Computed values

Formula & Symmetry & System & Method & Remark & Result \\
\hline
Ni5SiZr & P4/mmm, no. 123 & neutral Ni antisite on the Si site (NiSi), 28-atom supercell, referenced to the pure elements & HSE & doubtful: it includes the strain energy of another functional's geometry & formation energy 2.82 eV \\
As4Ga3In4P3 & Cm, no. 8 & Zn-on-In substitution (ZnIn) (next to 3 As and 1 P), site fraction 1/12 & r2SCAN+D3(BJ)-ATM & - & substitution energy 0.45 eV \\
ZnCd3Ta2N6 & C2/m & - & GGA-PBEsol & - & mean distance from Cd to its 6 nearest neighbours 2.428 Å; mean distance from Zn to its 6 nearest neighbours 2.388 Å \\
Cu2HfS2Se & C2/m, no. 12 & - & r²SCAN & - & hole mass (harmonic mean over directions) 0.534 m_e \\
MnAgIn2Te4 & I-42m & Cd substituting for In, 1 in 8 & PBEsol+DMFT & - & largest lasting moment of a d shell in the paramagnet 4.003 μB; largest instantaneous moment of a d shell 4.065 μB \\
Ge2Ni3SiTi3(10-10) & P-62m, no. 189 & t_film = 16.0 Å & HSE12s & - & density of states within about 0.2 eV of the Fermi level 0.443 states/eV per atom \\
InIr(100) & C2/m, no. 12 & t_film = 17.4 Å & MS-PBEl & doubtful: it includes the strain energy of another functional's geometry & surface energy 1.87 J/m² \\
BiSb3Se4Cl4 & Cm & - & r2SCAN+D3(BJ) & - & formation energy -0.65 eV per atom \\
ReSiTa(10-10) & P-62m, no. 189 & t_film = 17.8 Å & GGA-PBEsol & - & density of states within about 0.2 eV of the Fermi level 0.504 states/eV per atom \\
Rb2NiF4 & I4/mmm & neutral Ni vacancy, 28-atom cell, from the pure elements & HSE & doubtful: it includes the strain energy of another functional's geometry & formation energy 6.48 eV \\
Co2NiPd & I-4m2, no. 119 & - & EAM (force field) & - & elastic constant C44 86.12 GPa; Poisson's ratio (Hill average) 0.350; longitudinal speed of sound in a polycrystal 4.996 km/s; transverse speed of sound in a polycrystal 2.401 km/s; elastic Debye temperature 349.2 K \\
CaMg4Sn3 & P4/mmm & - & PET-MAD-S 1.6 (machine-learned potential) & - & formation energy -0.37 eV per atom \\